amorphous InGaZnO₄ (a-InGaZnO₄), O atom (bonded to 3 In and 1 Ga; to 2 In and 1 Ga without the defect; 2.08 Å from the defect) at an O vacancy holding one H (charge +1; as H on metal; the missing O was bonded to 3 In and 1 Ga; nearest metals In at 1.9 Å, In at 2.1 Å, Ga at 2.4 Å, In at 2.4 Å and Ga at 3.3 Å) | HSE06 on r²SCAN geometries (remark: such values missed their lab check; a learned potential made the glass; includes a lasting rearrangement of the glass) | electric quadrupole coupling constant C_Q of the O-17 nucleus: -1.12 MHz